{"formula": "In at the bcc Mo Σ3(110) twist grain boundary", "case": "one solute atom per 0.84 nm²", "xc": "DFT (r2SCAN)", "remark": "not checked against measurements", "solute energy at the most stable free-surface site on either side of the fracture, relative to substitutional solution in bulk Mo (negative = segregates) [eV]": -2.18}